{"formula": "HfNb3N2", "sg": "P4mm, tetragonal", "xc": "DFT (r2SCAN)", "elastic constant C33 [GPa]": 397.4, "elastic constant C44 [GPa]": 92.13, "Poisson's ratio (Hill average)": 0.292, "longitudinal speed of sound in a polycrystal [km/s]": 6.018, "transverse speed of sound in a polycrystal [km/s]": 3.263, "elastic Debye temperature [K]": 453.4}
{"formula": "Ni9GeSb2", "sg": "P4/mmm", "xc": "DFT (PBEsol)", "elastic constant C33 [GPa]": 288.6, "elastic constant C44 [GPa]": 91.35, "Poisson's ratio (Hill average)": 0.322, "longitudinal speed of sound in a polycrystal [km/s]": 5.620, "transverse speed of sound in a polycrystal [km/s]": 2.881, "elastic Debye temperature [K]": 420.2}
{"formula": "Ta8Ru3Cu5", "sg": "P4mm, tetragonal", "xc": "DFT (r2SCAN)", "elastic constant C33 [GPa]": 291.4, "elastic constant C44 [GPa]": 106.7, "Poisson's ratio (Hill average)": 0.333, "longitudinal speed of sound in a polycrystal [km/s]": 4.870, "transverse speed of sound in a polycrystal [km/s]": 2.435, "elastic Debye temperature [K]": 327.8}
{"formula": "strontium astatide", "sg": "P-3m1, trigonal", "xc": "HSE06+D3", "elastic constant C33 [GPa]": 10.28, "elastic constant C44 [GPa]": 3.08, "Poisson's ratio (Hill average)": 0.273}
{"formula": "RuNi3Al4", "sg": "P4/mmm, tetragonal", "xc": "hybrid DFT (HSE06)", "elastic constant C33 [GPa]": 291.7, "elastic constant C44 [GPa]": 125.9, "Poisson's ratio (Hill average)": 0.282, "longitudinal speed of sound in a polycrystal [km/s]": 6.880, "transverse speed of sound in a polycrystal [km/s]": 3.792, "elastic Debye temperature [K]": 548.0}
{"formula": "Ca2PdGa3Al4", "sg": "P-4m2, tetragonal", "xc": "DFT (PBEsol)", "elastic constant C33 [GPa]": 136.1, "elastic constant C44 [GPa]": 27.11, "Poisson's ratio (Hill average)": 0.318, "longitudinal speed of sound in a polycrystal [km/s]": 5.027, "transverse speed of sound in a polycrystal [km/s]": 2.599, "elastic Debye temperature [K]": 323.8}
{"formula": "Ba2CoNaN", "sg": "P4/mmm, tetragonal", "xc": "hybrid DFT (HSE06)", "elastic constant C33 [GPa]": 200.7, "elastic constant C44 [GPa]": 17.00, "Poisson's ratio (Hill average)": 0.271, "longitudinal speed of sound in a polycrystal [km/s]": 3.948, "transverse speed of sound in a polycrystal [km/s]": 2.211, "elastic Debye temperature [K]": 250.7}
{"formula": "LaCrH6", "sg": "R-3m, rhombohedral", "xc": "DFT (r2SCAN)", "remark": "not the ground state", "elastic constant C33 [GPa]": 72.45, "elastic constant C44 [GPa]": 29.27, "largest spin moment on one atom [μB]": 2.153, "Poisson's ratio (Hill average)": 0.250, "longitudinal speed of sound in a polycrystal [km/s]": 5.032, "transverse speed of sound in a polycrystal [km/s]": 2.906}
{"formula": "Ti8Ni3Ag", "sg": "P4/mmm", "xc": "DFT (PBEsol)", "elastic constant C33 [GPa]": 176.3, "elastic constant C44 [GPa]": 84.24, "Poisson's ratio (Hill average)": 0.315, "longitudinal speed of sound in a polycrystal [km/s]": 6.038, "transverse speed of sound in a polycrystal [km/s]": 3.140, "elastic Debye temperature [K]": 426.5}
{"formula": "Sc2FeAl4Si2", "sg": "I4/mmm, tetragonal", "xc": "HSEsol", "elastic constant C33 [GPa]": 224.2, "elastic constant C44 [GPa]": 60.29, "Poisson's ratio (Hill average)": 0.250, "longitudinal speed of sound in a polycrystal [km/s]": 7.536, "transverse speed of sound in a polycrystal [km/s]": 4.351, "elastic Debye temperature [K]": 569.2}
{"formula": "CsRbCa2Bi2", "sg": "P4mm, tetragonal", "xc": "DFT (PBEsol)", "elastic constant C33 [GPa]": 26.41, "elastic constant C44 [GPa]": 5.94, "Poisson's ratio (Hill average)": 0.279, "longitudinal speed of sound in a polycrystal [km/s]": 2.509, "transverse speed of sound in a polycrystal [km/s]": 1.390, "elastic Debye temperature [K]": 131.8}
{"formula": "LaYAsSb", "sg": "R3m", "xc": "DFT (r2SCAN)", "elastic constant C33 [GPa]": 108.0, "elastic constant C44 [GPa]": 54.23, "Poisson's ratio (Hill average)": 0.244, "longitudinal speed of sound in a polycrystal [km/s]": 4.516, "transverse speed of sound in a polycrystal [km/s]": 2.628, "elastic Debye temperature [K]": 280.1}
{"formula": "MgPt5Sn", "sg": "P4/mmm, tetragonal", "xc": "rVV10", "elastic constant C33 [GPa]": 212.3, "elastic constant C44 [GPa]": 65.62, "Poisson's ratio (Hill average)": 0.328, "longitudinal speed of sound in a polycrystal [km/s]": 3.990, "transverse speed of sound in a polycrystal [km/s]": 2.018, "elastic Debye temperature [K]": 257.4}
{"formula": "KZnN3O6", "sg": "R3, rhombohedral", "xc": "DFT (PBEsol)", "elastic constant C33 [GPa]": 61.97, "elastic constant C44 [GPa]": 19.68, "Poisson's ratio (Hill average)": 0.281, "longitudinal speed of sound in a polycrystal [km/s]": 4.408, "transverse speed of sound in a polycrystal [km/s]": 2.433, "elastic Debye temperature [K]": 352.0}
{"formula": "ScCuS2", "sg": "R-3m", "xc": "hybrid DFT (HSE06)", "elastic constant C33 [GPa]": 223.9, "elastic constant C44 [GPa]": 1.92, "Poisson's ratio (Hill average)": 0.404}
{"formula": "Cs2ScI5", "sg": "P4/mmm", "xc": "DFT (PBEsol)", "elastic constant C33 [GPa]": 34.34, "elastic constant C44 [GPa]": 2.69, "Poisson's ratio (Hill average)": 0.306, "longitudinal speed of sound in a polycrystal [km/s]": 1.934, "transverse speed of sound in a polycrystal [km/s]": 1.022, "elastic Debye temperature [K]": 93.77}
{"formula": "Nb2CoCu", "sg": "I4/mmm", "xc": "DFT (r2SCAN)", "elastic constant C33 [GPa]": 261.2, "elastic constant C44 [GPa]": 80.84, "Poisson's ratio (Hill average)": 0.385}
{"formula": "Pt2Ag3", "sg": "I4/mmm, tetragonal", "xc": "DFT (r2SCAN)", "elastic constant C33 [GPa]": 191.0, "elastic constant C44 [GPa]": 55.77, "Poisson's ratio (Hill average)": 0.372, "longitudinal speed of sound in a polycrystal [km/s]": 3.848, "transverse speed of sound in a polycrystal [km/s]": 1.738, "elastic Debye temperature [K]": 230.1}
{"formula": "Mo4IrRhCo2", "sg": "P4/mmm", "xc": "hybrid DFT (HSE06)", "elastic constant C33 [GPa]": 535.5, "elastic constant C44 [GPa]": 181.7, "Poisson's ratio (Hill average)": 0.282, "longitudinal speed of sound in a polycrystal [km/s]": 6.458, "transverse speed of sound in a polycrystal [km/s]": 3.560, "elastic Debye temperature [K]": 496.3}
{"formula": "ScAlSi2", "sg": "P-3m1, trigonal", "xc": "DFT (r2SCAN)", "elastic constant C33 [GPa]": 113.4, "elastic constant C44 [GPa]": 46.56, "Poisson's ratio (Hill average)": 0.309, "longitudinal speed of sound in a polycrystal [km/s]": 6.821, "transverse speed of sound in a polycrystal [km/s]": 3.583, "elastic Debye temperature [K]": 456.8}
{"formula": "Sc2FeIn4Sn2", "sg": "I4/mmm, tetragonal", "xc": "DFT (r2SCAN)", "elastic constant C33 [GPa]": 130.7, "elastic constant C44 [GPa]": 14.43, "Poisson's ratio (Hill average)": 0.348}
{"formula": "CdTlSbS", "sg": "R3m, rhombohedral", "xc": "BLYP", "elastic constant C33 [GPa]": 60.40, "elastic constant C44 [GPa]": 12.42, "Poisson's ratio (Hill average)": 0.324, "longitudinal speed of sound in a polycrystal [km/s]": 3.055, "transverse speed of sound in a polycrystal [km/s]": 1.558, "elastic Debye temperature [K]": 159.2}
{"formula": "Sc4RuIr", "sg": "I422, tetragonal", "case": "under 4 GPa pressure", "xc": "DFT (PBEsol)", "elastic constant C33 [GPa]": 219.1, "elastic constant C44 [GPa]": 18.91, "Poisson's ratio (Hill average)": 0.373, "longitudinal speed of sound in a polycrystal [km/s]": 4.914, "transverse speed of sound in a polycrystal [km/s]": 2.213, "elastic Debye temperature [K]": 279.8}
{"formula": "Ni2AgCuSn4", "sg": "P-3m1, trigonal", "xc": "DFT (r2SCAN)", "elastic constant C33 [GPa]": 154.6, "elastic constant C44 [GPa]": 58.05, "Poisson's ratio (Hill average)": 0.324, "longitudinal speed of sound in a polycrystal [km/s]": 4.221, "transverse speed of sound in a polycrystal [km/s]": 2.153, "elastic Debye temperature [K]": 270.5}
{"formula": "ScTi2InN", "sg": "P4/mmm, tetragonal", "xc": "DFT (PBEsol)", "elastic constant C33 [GPa]": 249.3, "elastic constant C44 [GPa]": 80.62, "Poisson's ratio (Hill average)": 0.282, "longitudinal speed of sound in a polycrystal [km/s]": 6.481, "transverse speed of sound in a polycrystal [km/s]": 3.573, "elastic Debye temperature [K]": 478.3}
{"formula": "Li2BaGeO4", "sg": "I-42m", "xc": "DFT (PBEsol)", "elastic constant C33 [GPa]": 116.5, "elastic constant C44 [GPa]": 30.84, "Poisson's ratio (Hill average)": 0.312, "longitudinal speed of sound in a polycrystal [km/s]": 5.324, "transverse speed of sound in a polycrystal [km/s]": 2.780, "elastic Debye temperature [K]": 395.9}
{"formula": "LaNiRuGe2", "sg": "I-4m2, tetragonal", "xc": "DFT (r2SCAN)", "elastic constant C33 [GPa]": 137.4, "elastic constant C44 [GPa]": 81.09, "Poisson's ratio (Hill average)": 0.265, "longitudinal speed of sound in a polycrystal [km/s]": 5.003, "transverse speed of sound in a polycrystal [km/s]": 2.829, "elastic Debye temperature [K]": 356.8}
{"formula": "Zr5Si2C3", "sg": "R-3m, rhombohedral", "xc": "DFT (PBEsol)", "elastic constant C33 [GPa]": 304.6, "elastic constant C44 [GPa]": 133.9, "Poisson's ratio (Hill average)": 0.225, "longitudinal speed of sound in a polycrystal [km/s]": 7.383, "transverse speed of sound in a polycrystal [km/s]": 4.400, "elastic Debye temperature [K]": 585.1}
{"formula": "CdSnCl6", "sg": "P312", "xc": "DFT (PBEsol)", "elastic constant C33 [GPa]": 58.87, "elastic constant C44 [GPa]": 14.23, "Poisson's ratio (Hill average)": 0.312, "longitudinal speed of sound in a polycrystal [km/s]": 3.700, "transverse speed of sound in a polycrystal [km/s]": 1.935, "elastic Debye temperature [K]": 222.8}
{"formula": "YZnAsO", "sg": "P4/nmm, tetragonal", "xc": "DFT (PBEsol)", "elastic constant C33 [GPa]": 116.6, "elastic constant C44 [GPa]": 25.17, "Poisson's ratio (Hill average)": 0.289, "longitudinal speed of sound in a polycrystal [km/s]": 4.742, "transverse speed of sound in a polycrystal [km/s]": 2.583, "elastic Debye temperature [K]": 335.3}
{"formula": "Cs3TeO4F", "sg": "I4/mcm, tetragonal", "xc": "DFT (r2SCAN)", "elastic constant C33 [GPa]": 40.82, "elastic constant C44 [GPa]": 16.69, "Poisson's ratio (Hill average)": 0.274, "longitudinal speed of sound in a polycrystal [km/s]": 2.947, "transverse speed of sound in a polycrystal [km/s]": 1.645, "elastic Debye temperature [K]": 189.6}
{"formula": "AlB2NSb2", "sg": "P3m1, trigonal", "xc": "DFT (r2SCAN)", "elastic constant C33 [GPa]": 269.8, "elastic constant C44 [GPa]": 58.63, "Poisson's ratio (Hill average)": 0.218, "longitudinal speed of sound in a polycrystal [km/s]": 6.365, "transverse speed of sound in a polycrystal [km/s]": 3.822, "elastic Debye temperature [K]": 501.3}